{"formula": "tetragonal barium titanium oxide", "sg": "#99", "case": "indium at the titanium position", "xc": "r2SCAN", "remark": "the perfect host is probably unstable at 0 K", "Q_Bader(In), q = +1 [e]": 1.97}